amorphous Ga-Zn oxide (Ga:Zn = 2:1), Ga atom (bonded to 5 O; 3.57 Å from the defect) at an O vacancy (charge +2; the missing O was bonded to 2 Ga and 1 Zn; nearest metals Zn at 1.9 Å, Ga at 1.9 Å, Ga at 3.0 Å, Zn at 3.3 Å and Ga at 3.5 Å) by LAK on r²SCAN geometries (remark: such values missed their lab check; a learned potential made the glass) → quadrupole coupling C_Q of ⁷¹Ga 15.9 MHz
amorphous phase of In-Ga-Zn-O with 1:3:6 cation stoichiometry, Ga atom (bonded to 4 O; 3.76 Å from the defect) at an O vacancy holding one H (charge -1; as H on metal; the missing O was bonded to 1 Ga and 3 Zn; nearest metals Zn at 1.5 Å, Ga at 1.7 Å, Zn at 2.0 Å, Zn at 2.3 Å and Ga at 3.5 Å) by LAK on r²SCAN geometries (remark: such values missed their lab check; a learned potential made the glass; metals trap two of the electrons, and in HSE06 such forms are almost never as stable as charge +1) → quadrupole coupling C_Q of ⁷¹Ga 19.6 MHz
amorphous Ga-Zn oxide (Ga:Zn = 1:1), Ga atom (bonded to 4 O; 2.70 Å from the defect) at interstitial H (charge -1; as a hydroxyl; nearest metals Zn at 2.2 Å, Zn at 2.5 Å, Ga at 2.7 Å, Ga at 2.8 Å and Ga at 3.0 Å) by HSE06 on r²SCAN geometries (remark: such values missed their lab check; a learned potential made the glass; metals trap two of the electrons; the sign means little, as η is near 1) → quadrupole coupling C_Q of ⁷¹Ga 11.8 MHz
amorphous ternary oxide containing gallium and zinc in a mole ratio of 5 to 1, Ga atom (with a share of the trapped electrons; neighbours O at 1.86, 1.89 and 1.90 Å; nearest metal Ga at 2.35 Å; 1.77 Å from the defect) at an O vacancy holding one H (charge -1; as H on metal; the missing O was bonded to 3 Ga; nearest metals Ga at 1.8 Å, Ga at 1.8 Å, Ga at 1.9 Å, Zn at 3.6 Å and Ga at 3.6 Å) by HSE06 on r²SCAN geometries (remark: such values missed their lab check; a learned potential made the glass; metals trap two of the electrons; the sign means little, as η is near 1) → quadrupole coupling C_Q of ⁷¹Ga -26.0 MHz, field-gradient asymmetry η 0.92
a-Ga<sub>2</sub>O<sub>3</sub>, Ga atom (with a share of the trapped electrons; neighbours O at 1.87, 1.89 and 1.89 Å; nearest metal Ga at 2.41 Å; 3.21 Å from the defect) at interstitial H (charge -1; as a hydroxyl; nearest metals Ga at 2.4 Å, Ga at 2.6 Å, Ga at 2.6 Å, Ga at 2.7 Å and Ga at 2.8 Å) by LAK on r²SCAN geometries (remark: such values missed their lab check; a learned potential made the glass; metals trap two of the electrons; includes a lasting rearrangement of the glass) → quadrupole coupling C_Q of ⁷¹Ga -24.0 MHz, field-gradient asymmetry η 0.52
amorphous In-Ga oxide (In:Ga = 1:5), Ga atom (bonded to 5 O; 3.76 Å from the defect) at an O vacancy (charge +2; the missing O was bonded to 3 Ga; nearest metals Ga at 2.2 Å, Ga at 2.3 Å, Ga at 2.3 Å, Ga at 3.4 Å and In at 3.4 Å) by LAK on r²SCAN geometries (remark: such values missed their lab check; a learned potential made the glass; the sign means little, as η is near 1) → quadrupole coupling C_Q of ⁷¹Ga -15.5 MHz
amorphous phase of In-Ga-Zn-O with 2:3:1 cation stoichiometry, Ga atom (bonded to 4 O at 1.82 to 1.94 Å), defect-free, melt-quenched sample 6 by LAK on r²SCAN geometries (remark: such values missed their lab check; a learned potential made the glass) → quadrupole coupling C_Q of ⁷¹Ga 21.3 MHz
amorphous Ga-Zn oxide (Ga:Zn = 1:2), Ga atom (bonded to 4 O; 3.94 Å from the defect) at interstitial H (charge +1; as a hydroxyl; nearest metals Zn at 2.3 Å, Zn at 2.4 Å, Ga at 2.5 Å, Zn at 2.5 Å and Zn at 2.5 Å) by LAK on r²SCAN geometries (remark: such values missed their lab check; a learned potential made the glass; the sign means little, as η is near 1) → quadrupole coupling C_Q of ⁷¹Ga -7.3 MHz
amorphous In-Ga-Zn oxide (In:Ga:Zn = 1:4:1), Ga atom (bonded to 4 O; 3.33 Å from the defect) at an O vacancy holding one H (charge +1; as H on metal; the missing O was bonded to 3 Ga and 1 Zn; nearest metals Ga at 1.8 Å, Ga at 2.0 Å, Ga at 2.4 Å, Zn at 2.6 Å and Ga at 3.6 Å) by LAK on r²SCAN geometries (remark: such values missed their lab check; a learned potential made the glass) → quadrupole coupling C_Q of ⁷¹Ga 11.2 MHz
amorphous phase of In-Ga-Zn-O with 1:2:1 cation stoichiometry, Ga atom (bonded to 4 O at 1.79 to 1.92 Å), defect-free, melt-quenched sample 5 by LAK on r²SCAN geometries (remark: such values missed their lab check; a learned potential made the glass) → quadrupole coupling C_Q of ⁷¹Ga -20.3 MHz
amorphous ternary oxide containing gallium and zinc in a mole ratio of 1 to 5, Ga atom (neighbours O at 1.81, 1.82 and 1.83 Å; H at 1.65 Å; nearest metal Zn at 2.89 Å; 1.65 Å from the defect) at an O vacancy holding two H (charge 0; as two H on metals; the missing O was bonded to 1 Ga and 3 Zn; nearest metals Ga at 1.8 Å, Zn at 2.0 Å, Zn at 2.7 Å, Zn at 2.8 Å and Zn at 3.1 Å) by HSE06 on r²SCAN geometries (remark: such values missed their lab check; a learned potential made the glass) → quadrupole coupling C_Q of ⁷¹Ga -8.8 MHz, field-gradient asymmetry η 0.82
amorphous ternary oxide containing indium and gallium in a mole ratio of 1 to 2, Ga atom (bonded to 4 O; 3.62 Å from the defect) at an O vacancy (charge +2; the missing O was bonded to 3 Ga; nearest metals Ga at 1.9 Å, Ga at 2.2 Å, Ga at 2.6 Å, In at 2.8 Å and Ga at 3.1 Å) by DFT (r2SCAN) (remark: such values missed their lab check; a learned potential made the glass; includes a lasting rearrangement of the glass) → quadrupole coupling C_Q of ⁷¹Ga 12.4 MHz, field-gradient asymmetry η 0.76
amorphous ternary oxide containing indium and gallium in a mole ratio of 2 to 1, Ga atom (bonded to 4 O; to 5 O without the defect; 2.42 Å from the defect) at an O vacancy (charge +2; the missing O was bonded to 3 In and 1 Ga; nearest metals In at 2.3 Å, Ga at 2.4 Å, In at 2.5 Å, In at 3.2 Å and Ga at 3.5 Å) by DFT (r2SCAN) (remark: such values missed their lab check; a learned potential made the glass) → quadrupole coupling C_Q of ⁷¹Ga 20.1 MHz, field-gradient asymmetry η 0.76
amorphous In-Ga-Zn oxide (In:Ga:Zn = 1:3:2), Ga atom (bonded to 4 O; 1.86 Å from the defect) at an O vacancy (charge +2; the missing O was bonded to 3 Ga; nearest metals Ga at 1.9 Å, Ga at 2.1 Å, Ga at 2.4 Å, Ga at 3.3 Å and Ga at 3.3 Å) by DFT (r2SCAN) (remark: such values missed their lab check; a learned potential made the glass; includes a lasting rearrangement of the glass) → quadrupole coupling C_Q of ⁷¹Ga 26.7 MHz, field-gradient asymmetry η 0.59
amorphous In-Ga-Zn oxide (In:Ga:Zn = 3:2:1), Ga atom (bonded to 4 O; 3.96 Å from the defect) at interstitial H (charge -1; as H on metal; nearest metals Ga at 1.6 Å, In at 2.3 Å, Zn at 2.7 Å, In at 2.8 Å and In at 3.3 Å) by HSE06 on r²SCAN geometries (remark: such values missed their lab check; a learned potential made the glass; usually not the lowest form at this charge) → quadrupole coupling C_Q of ⁷¹Ga -14.2 MHz